DFT-r2SCAN predicts that a (111)-oriented Y3Pd2 surface (P4/mbm, tetragonal) has a surface energy of 1.15 J/m2.

DFT-r2SCAN predicts that Ti5Ge3 (P63/mcm, hexagonal) has a net magnetic moment of 0.00 μB/atom.

DFT-r2SCAN gives Ag11AlTcO4(PO4)3 (P1, triclinic) a bulk modulus of 60 GPa.

DFT-r2SCAN predicts that AcZr2N3 (P63mc, hexagonal) has a bulk modulus of 195 GPa.

DFT-r2SCAN predicts that MnAg3Sn4 (P-3m1, trigonal) has a volume of 22.6 Å³/atom.

r2SCAN+rVV10 gives a (001)-oriented ThScBi surface (I4/mmm, tetragonal) a surface energy of 1.25 J/m2.

DFT-HSE06 gives Ca4In7RhO16 (Pm, monoclinic) a calculated band gap of 2.46 eV.

DFT-r2SCAN predicts that the point defect H_{i} in Ti5Nb3B8C4 (R-3m, rhombohedral) (remark: in a cell of 60 atoms) has a binding energy of one added H atom of -1.34 eV and a volume that one added H atom takes up of 2.8 Å³.

DFT-r2SCAN gives Dy3Ni13B2 (P6/mmm, hexagonal) (remark: 4f moments left out; the magnetic order is undecided) a largest atomic moment of 0.49 μB, a magnetisation of 0.00 T, a size of the spin polarisation at Fermi level of 0.00 % and a lead of parallel spins over the best other order of -2 meV per magnetic atom.

DFT-r2SCAN predicts that Pt3Si (Pnma, orthorhombic) has a shear modulus of 49 GPa and a Young's modulus of 136 GPa.

DFT-HSE06 predicts that SrAl2C2 (Pnma, orthorhombic) has a calculated band gap of 1.95 eV.

DFT-r2SCAN gives the (111) surface of thortveitite (Sc2Si2O7) (C2/m) a surface energy of 1.25 J/m2.

DFT-r2SCAN gives CrGa4 (Im-3m) a net magnetic moment of 0.00 μB/atom.

DFT-r2SCAN predicts that AgCu3O4 (P-6m2, hexagonal) has a calculated least direct gap of 0.47 eV.

DFT-r2SCAN gives ordered FeGe0.5Si0.5 (P4/mmm, tetragonal) a volume of 10.9 Å³/atom.

DFT-r2SCAN gives Lu20Pa3HfZrAl15C32 (Cm, monoclinic) a density of 8.82 g/cm³, an energy above competing phases of 30 meV/atom, a cohesive energy of 6.33 eV/atom and a states at Fermi level of 0.06 per eV per atom.

r2SCAN+rVV10, against HSE06's band edges predicts that the point defect Li_{Be} in Be3TeSe2 (Imm2, orthorhombic) has a dopant acceptor level above the valence-band top of 0.13 eV and a defect's deepest level, from the nearer band edge of 0.13 eV.

DFT-r2SCAN predicts that Ni2Cu5Sn4Sb4 (P-3m1, trigonal) has a volume of 19.0 Å³/atom.

DFT-r2SCAN predicts that ZrNiSi2 (P4/nmm) has a formation energy of -0.67 eV/atom.

DFT-r2SCAN predicts that Ba6Pt5Te16 (C2/m) has a net magnetic moment of 0.00 μB/atom.

r2SCAN+rVV10 gives LiSbN2 (I41/amd, tetragonal) a volume of 10.7 Å³/atom.

DFT-HSE06 gives Ba4CaZnSe2O12 (R-3m) a calculated band gap of 2.47 eV.

r2SCAN+rVV10 gives Sc2Te3 (R-3m, rhombohedral) a density of 5.24 g/cm³ and a cohesive energy of 4.57 eV/atom. As measured, Sc2Te3 (phase not stated) has a density of 5.29 g/cm³ and a cohesive energy of 4.38 eV per atom (heats of formation).

DFT-r2SCAN gives Pt8AlSnGe6 (Pm, monoclinic) a formation energy of -0.55 eV/atom.

DFT-r2SCAN gives a (010)-oriented ScSn3 surface (Cmcm, orthorhombic) (remark: on (010), next to Sn) a barrier to splitting gaseous NH3 in r2SCAN of 1.23 eV, a barrier to splitting adsorbed NH3 in r2SCAN of 1.41 eV, a transition-state energy for splitting NH3 in r2SCAN of 1.23 eV and an energy of NH3's fragments side by side in r2SCAN of 0.70 eV.

DFT-r2SCAN gives CsInC4 (P6/mmm, hexagonal) a calculated band gap of 0.00 eV.

DFT-r2SCAN predicts that the neutral point defect V_{C} in HfNbC2 (R-3m, rhombohedral) (carbon chemical potential at its upper limit) has a formation energy of 0.84 eV.

DFT-r2SCAN gives Tm2Ge2O7 (Fd-3m) a shear modulus of 133 GPa and a Young's modulus of 333 GPa.

DFT-r2SCAN gives TmLu3Al8 (Pmmm, orthorhombic) a spin polarisation of the current, negative for the minority spin of 0.00 %, a lowest plasma frequency of any direction of 4.15 eV, a highest plasma frequency of any direction of 6.07 eV, a resistivity times mean free path of 16.4 10⁻¹⁶ Ω m², a resistivity times mean free path, along the best axis of 11.2 10⁻¹⁶ Ω m² and a resistivity times mean free path, along the worst axis of 21.8 10⁻¹⁶ Ω m².

DFT-PBEsol predicts that ThC (P63/mmc, hexagonal) has a formation energy of -0.15 eV/atom. Experimentally, ThC (cubic, Fm-3m) has a formation enthalpy of -125.5 kJ/mol, or -0.6504 eV/atom (298 K).

DFT-r2SCAN predicts that the (121) surface of Ge5Te2S8 (I-4) (remark: may be polar) has a surface energy of 0.43 J/m2.

DFT-HSE06 predicts that RaBa(O2)2 (Pnma, orthorhombic) has a calculated band gap of 4.58 eV.